Within DFT-r2SCAN, Pd₆MnMg₂ in Pnma is found to have a net magnetization of 0.0 Bohr magnetons per atom.